DFT results

compound	symmetry	case	theory	remark	result
CdZnO₂	No. 115	+1.5% uniaxial strain along [100]	GGA-PBE	-	energy relative to the unstrained structure 0.755 meV/atom; tension-positive uniaxial stress 1.171 GPa
HfZrSe₄	No. 164	+3.6% shear strain between [1-100] and [11-20]	DFT-LDA	-	energy relative to the unstrained structure 4.315 meV/atom; stress in shear 1.679 GPa
ZnSiN₂	No. 156	-1.2% biaxial strain in the (0001) plane	GGA-PBE	-	energy relative to the unstrained structure 3.882 meV/atom; half-trace of the in-plane stress tensor (compression negative) -4.758 GPa
Al7As4Sb3	R3m	-1.5% biaxial strain in the (0001) plane	MACE-MPA-0+D3(BJ) (machine-learned potential)	-	energy relative to the unstrained structure 4.723 meV/atom; half-trace of the in-plane stress tensor (compression negative) -2.039 GPa
Ge₁₃Si	No. 160	+3% biaxial strain in the (10-10) plane	Tersoff (force field)	-	energy relative to the unstrained structure 20.93 meV/atom; half-trace of the in-plane stress tensor (compression negative) 4.736 GPa
Ga₃TeS₂	-	2D form, +3% uniaxial strain in its plane, at right angles to a shortest lattice vector, other dimensions held	PET-OMAD-S (machine-learned potential)	-	energy relative to the unstrained structure 5.691 meV/atom; uniaxial stress as force per unit width (positive for tension) 1.919 N/m
K₂NaGaAs₂	No. 72	-3% biaxial strain in the (001) plane	GGA-PBEsol	-	energy relative to the unstrained structure 8.436 meV/atom; half-trace of the in-plane stress tensor (compression negative) -1.699 GPa
Cd₄Te₃Se	No. 215	+1% biaxial strain in the (111) plane	bond-order (force field)	-	energy relative to the unstrained structure 1.509 meV/atom; half-trace of the in-plane stress tensor (compression negative) 0.735 GPa
HfTiO₄	No. 4	+0.8% biaxial strain in the (001) plane	GGA-PBEsol	-	energy relative to the unstrained structure 1.565 meV/atom; half-trace of the in-plane stress tensor (compression negative) 3.230 GPa
Re₃B	No. 63	+1% uniaxial strain along [010]	PET-OMat-S (machine-learned potential)	-	energy relative to the unstrained structure 1.165 meV/atom; tension-positive uniaxial stress 2.938 GPa
In₂PSb	No. 166	+2% biaxial strain in the (0001) plane	PET-OMat-S (machine-learned potential)	-	energy relative to the unstrained structure 2.544 meV/atom; half-trace of the in-plane stress tensor (compression negative) 0.917 GPa
Na₂Be₂O₃	No. 14	+1.12% shear strain between [001] and [010]	CHGNet 0.3.0 (machine-learned potential)	-	energy relative to the unstrained structure 0.260 meV/atom; stress in shear 0.802 GPa
Sn₅S₃Se₇	No. 156	+1.5% biaxial strain in the (0001) plane	DFT-LDA	-	energy relative to the unstrained structure 3.961 meV/atom; half-trace of the in-plane stress tensor (compression negative) 1.734 GPa
RuCoNi₃Al₅	No. 38	-1.5% uniaxial strain along [010]	PET-OMat-S (machine-learned potential)	-	energy relative to the unstrained structure 1.794 meV/atom; tension-positive uniaxial stress -3.099 GPa
LuInTa₂O₈	No. 3	+1.5% biaxial strain in the (001) plane	r²SCAN	-	energy relative to the unstrained structure 4.907 meV/atom; half-trace of the in-plane stress tensor (compression negative) 4.167 GPa
Sc₂ZrAs₂S₂	No. 47	-3% biaxial strain in the (010) plane	SevenNet-l3i5 (machine-learned potential)	-	energy relative to the unstrained structure 25.11 meV/atom; half-trace of the in-plane stress tensor (compression negative) -6.631 GPa
TlGaPAs	No. 25	-0.75% biaxial strain in the (001) plane	GGA-PBEsol	-	energy relative to the unstrained structure 0.851 meV/atom; half-trace of the in-plane stress tensor (compression negative) -0.692 GPa
SnGeSiN4	P21/m	-1% biaxial strain in the (001) plane	MACE-MPA-0+D3(BJ) (machine-learned potential)	-	energy relative to the unstrained structure 1.972 meV/atom; half-trace of the in-plane stress tensor (compression negative) -2.430 GPa
Mg₃SeTe₂	No. 44	+0.75% biaxial strain in the (010) plane	GGA-PBEsol	-	energy relative to the unstrained structure 0.643 meV/atom; half-trace of the in-plane stress tensor (compression negative) 0.464 GPa
Pb₂SeTe	No. 166	-1% biaxial strain in the (0001) plane	r²SCAN	-	energy relative to the unstrained structure 1.395 meV/atom; half-trace of the in-plane stress tensor (compression negative) -0.703 GPa
WMoS2Se2	P-6m2	-3.6% biaxial strain in the (0001) plane, other dimensions held	rev-vdW-DF2	-	energy relative to the unstrained structure 43.95 meV/atom; half-trace of the in-plane stress tensor (compression negative) -10.73 GPa
Sr₂GaTaO₆	No. 87	-1% biaxial strain in the (001) plane	GGA-PBE	-	energy relative to the unstrained structure 2.094 meV/atom; half-trace of the in-plane stress tensor (compression negative) -2.497 GPa
CdZn₄Se₅	No. 160	-0.5% biaxial strain in the (0001) plane	MACE-MPA-0 (machine-learned potential)	-	energy relative to the unstrained structure 0.411 meV/atom; half-trace of the in-plane stress tensor (compression negative) -0.532 GPa
AlGaN2	P3m1	-3% biaxial strain in the (11-20) plane	BLYP	-	energy relative to the unstrained structure 24.28 meV/atom; half-trace of the in-plane stress tensor (compression negative) -11.33 GPa
Cr₃Co₃Ir₂	No. 187	+1.6% biaxial strain in the (0001) plane, other dimensions held	PET-MAD-S 1.6 (machine-learned potential)	-	energy relative to the unstrained structure 9.218 meV/atom; half-trace of the in-plane stress tensor (compression negative) 7.612 GPa
CdHgSSe	No. 25	+2.4% biaxial strain in the (001) plane	PET-OMat-S (machine-learned potential)	-	energy relative to the unstrained structure 3.900 meV/atom; half-trace of the in-plane stress tensor (compression negative) 0.925 GPa
CoZnO₂	No. 156	-1.2% biaxial strain in the (0001) plane	rigid-ion Morse (force field)	-	energy relative to the unstrained structure 1.874 meV/atom; half-trace of the in-plane stress tensor (compression negative) -2.183 GPa
InGaAl₂N₄	No. 6	+0.75% uniaxial strain along [100]	PET-OMAD-S+D3(BJ) (machine-learned potential)	-	energy relative to the unstrained structure 0.594 meV/atom; tension-positive uniaxial stress 2.187 GPa
SnSiTe	No. 129	+2.4% biaxial strain in the (001) plane	rev-vdW-DF2	doubtful	energy relative to the unstrained structure 9.446 meV/atom
CuAu-ordered Ga₂PAs	No. 115	+1% biaxial strain in the (100) plane	DFT-LDA	-	energy relative to the unstrained structure 2.287 meV/atom; half-trace of the in-plane stress tensor (compression negative) 1.740 GPa
Cr₃Fe₃Sn₂	No. 187	+1% uniaxial strain along [0001]	PET-OMat-S (machine-learned potential)	-	energy relative to the unstrained structure 0.894 meV/atom; tension-positive uniaxial stress 2.037 GPa
Ba₂ZrPbO₆	No. 123	+2% uniaxial strain along [001], other dimensions held	r²SCAN	-	energy relative to the unstrained structure 4.861 meV/atom; tension-positive uniaxial stress 4.916 GPa